Calculated properties

With rev-vdW-DF2, we obtain for a coherently strained Hf film on bare TiN(100) (remark: the same calculation in r2SCAN+rVV10 missed its lab check on wetting) an energy per atom to add monolayer 1 from the unstrained bulk metal (negative if it wets) of 0.17 eV, an energy per atom to add monolayer 2 from the unstrained bulk metal of 0.00 eV, an energy per atom to add monolayer 3 from the unstrained bulk metal of 0.07 eV, a change in surface energy from the first monolayer, against the bulk metal of 0.30 J/m² and a binding energy per atom of the first monolayer against free atoms (positive if bound) of 6.31 eV.
Calculations on a pseudomorphic Ag film on Ir(100) with r2SCAN+rVV10 (remark: this method missed its lab check on wetting) yield an energy per atom to add monolayer 1 from the unstrained bulk metal (negative if it wets) of -0.54 eV, an energy per atom to add monolayer 2 from the unstrained bulk metal of -0.02 eV, an energy per atom to add monolayer 3 from the unstrained bulk metal of 0.03 eV, a change in surface energy from the first monolayer, against the bulk metal of -1.18 J/m², a binding energy per atom of the first monolayer against free atoms (positive if bound) of 3.71 eV and an energy per atom to bury the first monolayer under the substrate's top layer of 1.64 eV.
With DFT (PBEsol), we obtain for a pseudomorphic Re film on Au(100) (remark: the same calculation in r2SCAN+rVV10 missed its lab check on wetting) an energy per atom to add monolayer 1 from the unstrained bulk metal (negative if it wets) of 2.66 eV, an energy per atom to add monolayer 2 from the unstrained bulk metal of -0.83 eV, an energy per atom to add monolayer 3 from the unstrained bulk metal of 0.66 eV, a change in surface energy from the first monolayer, against the bulk metal of 5.11 J/m², a binding energy per atom of the first monolayer against free atoms (positive if bound) of 6.13 eV and an energy per atom to bury the first monolayer under the substrate's top layer of -1.24 eV.
Calculations on pseudomorphic Co on Ni(110) with r2SCAN+rVV10 (remark: this method missed its lab check on wetting; the program warned about an electronic state; the reference is hcp Co, though this method puts fcc lower) yield an energy per atom to add monolayer 1 from the unstrained bulk metal (negative if it wets) of 0.00 eV, an energy per atom to add monolayer 2 from the unstrained bulk metal of 0.08 eV, an energy per atom to add monolayer 3 from the unstrained bulk metal of -0.05 eV and a change in surface energy from the first monolayer, against the bulk metal of 0.00 J/m².
Calculations on a pseudomorphic Zn film on Au(111) with DFT (PBEsol) (remark: the same calculation in r2SCAN+rVV10 missed its lab check on wetting) yield an energy per atom to add monolayer 1 from the unstrained bulk metal (negative if it wets) of -0.08 eV, an energy per atom to add monolayer 2 from the unstrained bulk metal of -0.03 eV, an energy per atom to add monolayer 3 from the unstrained bulk metal of -0.02 eV, a change in surface energy from the first monolayer, against the bulk metal of -0.18 J/m², a binding energy per atom of the first monolayer against free atoms (positive if bound) of 1.66 eV and an energy per atom to bury the first monolayer under the substrate's top layer of -0.30 eV.
With rev-vdW-DF2, we obtain for pseudomorphic W on bare TiC(100) (remark: the same calculation in r2SCAN+rVV10 missed its lab check on wetting) an energy per atom to add monolayer 1 from the unstrained bulk metal (negative if it wets) of 1.54 eV, an energy per atom to add monolayer 2 from the unstrained bulk metal of 0.00 eV, an energy per atom to add monolayer 3 from the unstrained bulk metal of 0.34 eV, a change in surface energy from the first monolayer, against the bulk metal of 2.65 J/m² and a binding energy per atom of the first monolayer against free atoms (positive if bound) of 7.19 eV.
With r2SCAN+rVV10, we obtain for a coherently strained Ta film on bare ZrN(100) (remark: this method missed its lab check on wetting) an energy per atom to add monolayer 1 from the unstrained bulk metal (negative if it wets) of 1.45 eV, an energy per atom to add monolayer 2 from the unstrained bulk metal of -0.46 eV, an energy per atom to add monolayer 3 from the unstrained bulk metal of -0.29 eV, a change in surface energy from the first monolayer, against the bulk metal of 2.21 J/m² and a binding energy per atom of the first monolayer against free atoms (positive if bound) of 6.86 eV.
Calculations on pseudomorphic Pb on bare ZrN(100) with r2SCAN+rVV10 (remark: this method missed its lab check on wetting) yield an energy per atom to add monolayer 1 from the unstrained bulk metal (negative if it wets) of -0.02 eV, an energy per atom to add monolayer 2 from the unstrained bulk metal of -0.06 eV, a change in surface energy from the first monolayer, against the bulk metal of -0.04 J/m² and a binding energy per atom of the first monolayer against free atoms (positive if bound) of 3.13 eV.
With rev-vdW-DF2, we obtain for pseudomorphic Co on Pt(110) (remark: the same calculation in r2SCAN+rVV10 missed its lab check on wetting) an energy per atom to add monolayer 1 from the unstrained bulk metal (negative if it wets) of -0.04 eV, a change in surface energy from the first monolayer, against the bulk metal of -0.06 J/m², a binding energy per atom of the first monolayer against free atoms (positive if bound) of 5.21 eV and an energy per atom to bury the first monolayer under the substrate's top layer of 0.08 eV.
Calculations on a pseudomorphic Mg film on Ta(100) with rev-vdW-DF2 (remark: the same calculation in r2SCAN+rVV10 missed its lab check on wetting) yield an energy per atom to add monolayer 1 from the unstrained bulk metal (negative if it wets) of -0.76 eV, an energy per atom to add monolayer 2 from the unstrained bulk metal of 0.00 eV, an energy per atom to add monolayer 3 from the unstrained bulk metal of 0.00 eV, a change in surface energy from the first monolayer, against the bulk metal of -1.12 J/m², a binding energy per atom of the first monolayer against free atoms (positive if bound) of 2.13 eV and an energy per atom to bury the first monolayer under the substrate's top layer of 2.56 eV.
Calculations on a pseudomorphic W film on Al(100) with DFT (PBEsol) (remark: the same calculation in r2SCAN+rVV10 missed its lab check on wetting) yield an energy per atom to add monolayer 1 from the unstrained bulk metal (negative if it wets) of 1.57 eV, an energy per atom to add monolayer 2 from the unstrained bulk metal of 0.59 eV, an energy per atom to add monolayer 3 from the unstrained bulk metal of 0.47 eV, a change in surface energy from the first monolayer, against the bulk metal of 3.12 J/m², a binding energy per atom of the first monolayer against free atoms (positive if bound) of 7.58 eV and an energy per atom to bury the first monolayer under the substrate's top layer of -1.04 eV.
Calculations on a pseudomorphic Au film on Mg(0001) with RPBE (remark: the same calculation in r2SCAN+rVV10 missed its lab check on wetting) yield an energy per atom to add monolayer 1 from the unstrained bulk metal (negative if it wets) of -0.43 eV, an energy per atom to add monolayer 2 from the unstrained bulk metal of 0.18 eV, an energy per atom to add monolayer 3 from the unstrained bulk metal of 0.10 eV, a change in surface energy from the first monolayer, against the bulk metal of -0.76 J/m², a binding energy per atom of the first monolayer against free atoms (positive if bound) of 2.88 eV and an energy per atom to bury the first monolayer under the substrate's top layer of -0.34 eV.
With rev-vdW-DF2, we obtain for a pseudomorphic Zr film on Hf(0001) (remark: the same calculation in r2SCAN+rVV10 missed its lab check on wetting) an energy per atom to add monolayer 1 from the unstrained bulk metal (negative if it wets) of -0.07 eV, an energy per atom to add monolayer 2 from the unstrained bulk metal of 0.02 eV, an energy per atom to add monolayer 3 from the unstrained bulk metal of -0.01 eV, a change in surface energy from the first monolayer, against the bulk metal of -0.13 J/m², a binding energy per atom of the first monolayer against free atoms (positive if bound) of 6.42 eV and an energy per atom to bury the first monolayer under the substrate's top layer of 0.10 eV.
Calculations on a pseudomorphic Pd film on Au(111) with r2SCAN+rVV10 (remark: this method missed its lab check on wetting; this method wrongly makes the bulk metal magnetic) yield an energy per atom to add monolayer 1 from the unstrained bulk metal (negative if it wets) of 0.25 eV, an energy per atom to add monolayer 2 from the unstrained bulk metal of 0.13 eV, an energy per atom to add monolayer 3 from the unstrained bulk metal of 0.02 eV and a change in surface energy from the first monolayer, against the bulk metal of 0.54 J/m².
With DFT (PBEsol), we obtain for a pseudomorphic Pt film on Ta(100) (remark: the same calculation in r2SCAN+rVV10 missed its lab check on wetting) an energy per atom to add monolayer 1 from the unstrained bulk metal (negative if it wets) of -1.69 eV, an energy per atom to add monolayer 2 from the unstrained bulk metal of -0.06 eV, an energy per atom to add monolayer 3 from the unstrained bulk metal of 0.34 eV, a change in surface energy from the first monolayer, against the bulk metal of -2.52 J/m² and an energy per atom to bury the first monolayer under the substrate's top layer of 1.10 eV.
Calculations on pseudomorphic Rh on clean cubic TaN(100) with RPBE (remark: the same calculation in r2SCAN+rVV10 missed its lab check on wetting; depends on the slab's thickness, as the crystal is unstable; includes a change of the substrate itself; a soft, vacancy-free slab, unlike the real crystal; the slab's layers can slide, which moves energies by 0.2 eV) yield an energy per atom to add monolayer 1 from the unstrained bulk metal (negative if it wets) of 0.15 eV, a change in surface energy from the first monolayer, against the bulk metal of 0.25 J/m² and a binding energy per atom of the first monolayer against free atoms (positive if bound) of 4.84 eV.
With rev-vdW-DF2, we obtain for a coherently strained Co film on bare MgO(100) (remark: the same calculation in r2SCAN+rVV10 missed its lab check on wetting) an energy per atom to add monolayer 1 from the unstrained bulk metal (negative if it wets) of 2.50 eV, an energy per atom to add monolayer 2 from the unstrained bulk metal of -0.53 eV, an energy per atom to add monolayer 3 from the unstrained bulk metal of 0.42 eV, a change in surface energy from the first monolayer, against the bulk metal of 4.55 J/m² and a binding energy per atom of the first monolayer against free atoms (positive if bound) of 2.67 eV.
Calculations on a pseudomorphic Ni film on Pt(110) with r2SCAN+rVV10 (remark: this method missed its lab check on wetting; the slab's magnetism may be an artefact) yield an energy per atom to add monolayer 1 from the unstrained bulk metal (negative if it wets) of -0.41 eV, an energy per atom to add monolayer 2 from the unstrained bulk metal of 0.71 eV, a change in surface energy from the first monolayer, against the bulk metal of -0.60 J/m² and a binding energy per atom of the first monolayer against free atoms (positive if bound) of 5.26 eV.
With RPBE, we obtain for a pseudomorphic Os film on Zn(0001) (remark: the same calculation in r2SCAN+rVV10 missed its lab check on wetting) an energy per atom to add monolayer 1 from the unstrained bulk metal (negative if it wets) of 1.31 eV, an energy per atom to add monolayer 2 from the unstrained bulk metal of 0.06 eV, an energy per atom to add monolayer 3 from the unstrained bulk metal of -0.05 eV, a change in surface energy from the first monolayer, against the bulk metal of 3.39 J/m², a binding energy per atom of the first monolayer against free atoms (positive if bound) of 6.28 eV and an energy per atom to bury the first monolayer under the substrate's top layer of -0.61 eV.
Calculations on a pseudomorphic Pd film on V(110) with rev-vdW-DF2 (remark: the same calculation in r2SCAN+rVV10 missed its lab check on wetting) yield an energy per atom to add monolayer 1 from the unstrained bulk metal (negative if it wets) of -0.84 eV, an energy per atom to add monolayer 2 from the unstrained bulk metal of 0.17 eV, an energy per atom to add monolayer 3 from the unstrained bulk metal of 0.17 eV, a change in surface energy from the first monolayer, against the bulk metal of -2.14 J/m², a binding energy per atom of the first monolayer against free atoms (positive if bound) of 4.86 eV and an energy per atom to bury the first monolayer under the substrate's top layer of 0.85 eV.
With rev-vdW-DF2, we obtain for a pseudomorphic Ru film on Hf(0001) (remark: the same calculation in r2SCAN+rVV10 missed its lab check on wetting) an energy per atom to add monolayer 1 from the unstrained bulk metal (negative if it wets) of 0.07 eV, an energy per atom to add monolayer 2 from the unstrained bulk metal of 1.61 eV, an energy per atom to add monolayer 3 from the unstrained bulk metal of 0.66 eV, a change in surface energy from the first monolayer, against the bulk metal of 0.13 J/m², a binding energy per atom of the first monolayer against free atoms (positive if bound) of 7.09 eV and an energy per atom to bury the first monolayer under the substrate's top layer of -0.42 eV.
Calculations on a pseudomorphic Nb film on Al(111) with RPBE (remark: the same calculation in r2SCAN+rVV10 missed its lab check on wetting) yield an energy per atom to add monolayer 1 from the unstrained bulk metal (negative if it wets) of 0.62 eV, an energy per atom to add monolayer 2 from the unstrained bulk metal of 0.07 eV, an energy per atom to add monolayer 3 from the unstrained bulk metal of 0.17 eV, a change in surface energy from the first monolayer, against the bulk metal of 1.39 J/m², a binding energy per atom of the first monolayer against free atoms (positive if bound) of 5.77 eV and an energy per atom to bury the first monolayer under the substrate's top layer of -0.84 eV.
Calculations on pseudomorphic vanadium on a bare TiN (111) surface terminated by titanium with rev-vdW-DF2 (remark: the same calculation in r2SCAN+rVV10 missed its lab check on wetting; the slab's magnetism may be an artefact) yield an energy per atom to add monolayer 1 from the unstrained bulk metal (negative if it wets) of 0.55 eV and a change in surface energy from the first monolayer, against the bulk metal of 1.14 J/m².
With rev-vdW-DF2, we obtain for a pseudomorphic Rh film on Au(111) (remark: the same calculation in r2SCAN+rVV10 missed its lab check on wetting) an energy per atom to add monolayer 1 from the unstrained bulk metal (negative if it wets) of 1.10 eV, an energy per atom to add monolayer 2 from the unstrained bulk metal of 0.10 eV, an energy per atom to add monolayer 3 from the unstrained bulk metal of 0.22 eV, a change in surface energy from the first monolayer, against the bulk metal of 2.39 J/m², a binding energy per atom of the first monolayer against free atoms (positive if bound) of 5.01 eV and an energy per atom to bury the first monolayer under the substrate's top layer of -0.53 eV.
With rev-vdW-DF2, we obtain for a pseudomorphic Re film on Pt(111) (remark: the same calculation in r2SCAN+rVV10 missed its lab check on wetting) an energy per atom to add monolayer 1 from the unstrained bulk metal (negative if it wets) of 0.57 eV, an energy per atom to add monolayer 2 from the unstrained bulk metal of -0.40 eV, an energy per atom to add monolayer 3 from the unstrained bulk metal of 0.10 eV, a change in surface energy from the first monolayer, against the bulk metal of 1.35 J/m², a binding energy per atom of the first monolayer against free atoms (positive if bound) of 7.51 eV and an energy per atom to bury the first monolayer under the substrate's top layer of -0.89 eV.
Calculations on a pseudomorphic Nb film on Mo(110) with DFT (PBEsol) (remark: the same calculation in r2SCAN+rVV10 missed its lab check on wetting) yield an energy per atom to add monolayer 1 from the unstrained bulk metal (negative if it wets) of -0.38 eV, an energy per atom to add monolayer 2 from the unstrained bulk metal of -0.06 eV, an energy per atom to add monolayer 3 from the unstrained bulk metal of 0.03 eV, a change in surface energy from the first monolayer, against the bulk metal of -0.87 J/m² and an energy per atom to bury the first monolayer under the substrate's top layer of 0.17 eV.
With r2SCAN+rVV10, we obtain for a pseudomorphic W film on Os(0001) (remark: this method missed its lab check on wetting) an energy per atom to add monolayer 1 from the unstrained bulk metal (negative if it wets) of 0.25 eV, an energy per atom to add monolayer 2 from the unstrained bulk metal of 0.42 eV, an energy per atom to add monolayer 3 from the unstrained bulk metal of 0.48 eV, a change in surface energy from the first monolayer, against the bulk metal of 0.62 J/m², a binding energy per atom of the first monolayer against free atoms (positive if bound) of 8.10 eV and an energy per atom to bury the first monolayer under the substrate's top layer of -0.22 eV.
With DFT (PBEsol), we obtain for Zr grown pseudomorphically on monolayer MoS$_2$ (remark: the same calculation in r2SCAN+rVV10 missed its lab check on wetting) an energy per atom to add monolayer 1 from the unstrained bulk metal (negative if it wets) of 0.72 eV, an energy per atom to add monolayer 2 from the unstrained bulk metal of -0.17 eV, an energy per atom to add monolayer 3 from the unstrained bulk metal of 0.01 eV, a change in surface energy from the first monolayer, against the bulk metal of 1.35 J/m² and a binding energy per atom of the first monolayer against free atoms (positive if bound) of 6.07 eV.
With rev-vdW-DF2, we obtain for pseudomorphic Pt on clean cubic TaN(100) (remark: the same calculation in r2SCAN+rVV10 missed its lab check on wetting; depends on the slab's thickness, as the crystal is unstable; includes a change of the substrate itself; a soft, vacancy-free slab, unlike the real crystal; the slab's layers can slide, which moves energies by 0.2 eV) an energy per atom to add monolayer 1 from the unstrained bulk metal (negative if it wets) of 0.00 eV, an energy per atom to add monolayer 2 from the unstrained bulk metal of 0.72 eV and a change in surface energy from the first monolayer, against the bulk metal of -0.01 J/m².
Calculations on pseudomorphic Mg on Ti(0001) with r2SCAN+rVV10 (remark: this method missed its lab check on wetting; the slab's magnetism may be an artefact) yield an energy per atom to add monolayer 1 from the unstrained bulk metal (negative if it wets) of -0.32 eV, an energy per atom to add monolayer 2 from the unstrained bulk metal of -0.02 eV, an energy per atom to add monolayer 3 from the unstrained bulk metal of 0.05 eV, a change in surface energy from the first monolayer, against the bulk metal of -0.69 J/m², a binding energy per atom of the first monolayer against free atoms (positive if bound) of 2.14 eV and an energy per atom to bury the first monolayer under the substrate's top layer of 0.81 eV.
Calculations on a pseudomorphic Ir film on Zn(0001) with rev-vdW-DF2 (remark: the same calculation in r2SCAN+rVV10 missed its lab check on wetting) yield an energy per atom to add monolayer 1 from the unstrained bulk metal (negative if it wets) of 0.67 eV, an energy per atom to add monolayer 2 from the unstrained bulk metal of 0.35 eV, an energy per atom to add monolayer 3 from the unstrained bulk metal of 0.08 eV, a change in surface energy from the first monolayer, against the bulk metal of 1.80 J/m², a binding energy per atom of the first monolayer against free atoms (positive if bound) of 7.04 eV and an energy per atom to bury the first monolayer under the substrate's top layer of -0.63 eV.
With r2SCAN+rVV10, we obtain for a coherently strained Rh film on bare MgO(100) (remark: this method missed its lab check on wetting) an energy per atom to add monolayer 1 from the unstrained bulk metal (negative if it wets) of 2.36 eV, an energy per atom to add monolayer 2 from the unstrained bulk metal of -0.20 eV, an energy per atom to add monolayer 3 from the unstrained bulk metal of 0.56 eV, a change in surface energy from the first monolayer, against the bulk metal of 4.29 J/m² and a binding energy per atom of the first monolayer against free atoms (positive if bound) of 3.43 eV.